FePt$_3$Ga (No. 15), (100) surface plane, d$_{slab}$ = 6.5 Å by PBEsol => WF 5.1 eV
Y$_4$PdGa$_{12}$ (No. 229), neutral V$_{Y}$ center, 34-site supercell, all Δμ = 0 relative to the elemental phases by PBEsol (remark: doubtful) => defect formation energy 3.5 eV
Y$_5$AgZn$_2$ (No. 69) by HSE06 => DOS near E$_F$ (about ±0.4 eV) 0.829 states/eV per atom
Ag$_9$Zn$_2$Ga (No. 123) by r2SCAN+SOC => DOS near E$_F$ (about ±0.4 eV) 0.281 states/eV per atom